DFT results

According to r2SCAN+rVV10, the reaction H* + H* → H2(g) (recombinative desorption) at neighbouring atoms of two dimers in one row (Si-H and Ge-H) on H-covered Si₀.₅Ge₀.₅(001)-(2×1) under −2.0% epitaxial strain, commensurate with Si (2.36 nm² slab cell) (remark: one random arrangement of the alloy) has a transition-state interatomic distance of the H–H bond made in the reaction of 0.78 angstrom, a d(Si–H) at the TS (bond cleaved) of 2.37 angstrom, a d(Ge–H) at the TS (bond cleaved) of 2.50 angstrom and a lower-bound estimate of the transition structure's imaginary frequency of 93 cm⁻¹.